Computed values

compound, symmetry, case, theory, remark, result
Ag2CuSn, Pm, "(010) facet, 20.6 Å film", r2SCAN, -, DOS within ~0.2 eV of EF 0.272 states/eV per atom
RuRhGa2, Fm-3m, "(110) facet, 10.6 Å film", PBEsol, -, electron work function 4.84 eV
BiPO4, Cmcm, "(001) surface, 14.4 Å film", LDA, doubtful: it includes the strain energy of another functional's geometry, surface formation energy 0.48 J/m2
H2CdO2, -, "substitutional P on the O site (P_O) in a sheet, 25% P", PBE, doubtful, total magnetization of the cell 0.143 μ_B; maximum site-projected spin moment 0.013 μ_B